DFT results

r²SCAN predicts that Cu7Si3 (Im-3m, no. 229) has a density of 6.63 g/cm³, a cohesive energy of 3.99 eV/atom and a states at Fermi level of 0.225 per eV per atom. r²SCAN predicts that Rb2W3O9(TeO3) (P31c, no. 159) has a density of 6.11 g/cm³, an energy above competing phases of -12 meV/atom and a cohesive energy of 5.60 eV/atom. r²SCAN gives Pb3BiCuSnTe6 (P63, no. 173) a density of 7.11 g/cm³, an energy above competing phases of 81 meV/atom and a cohesive energy of 2.91 eV/atom. r²SCAN gives CaY3 (Pm-3m, no. 221) a density of 3.57 g/cm³, an energy above competing phases of 139 meV/atom, a cohesive energy of 3.47 eV/atom and a states at Fermi level of 0.79 per eV per atom.